Sr4PtAg3 (Pmm2) / r2SCAN meta-GGA / density of states at the Fermi level 0.49 per eV per atom